DFT results

r2SCAN meta-GGA gives Cu substituting for Ti in karrooite (MgTi2O5) in Cmcm (8.33% Cu) a net spin magnetic moment per cell of 1 μ_B and a max. atomic spin moment m_s of 0.516 μ_B.